Computed values

Crystal & Symmetry & Theory & Result \\
\hline
Y₈CS₃ & R-3m, No. 166 & r2SCAN+rVV10 & EFG Vzz (C) -0.11 ×10²¹ V/m²; EFG Vzz (S) 0.87 ×10²¹ V/m²; S quadrupolar asymmetry parameter ηQ 0.61; absolute value of eQV_zz/h at the sulfur nucleus 1.47 MHz; highest-frequency S NQR line 0.778 MHz \\
BaSr₃Ir & Pmn2₁, No. 31 & r2SCAN+rVV10 & EFG Vzz (Ba) 1.20 ×10²¹ V/m²; Ba quadrupolar asymmetry parameter ηQ 0.17; absolute value of eQV_zz/h at the barium nucleus 6.87 MHz; highest-frequency Ba NQR line 3.45 MHz; EFG Vzz (Ir) 11.6 ×10²¹ V/m²; Ir quadrupolar asymmetry parameter ηQ 0.27 \\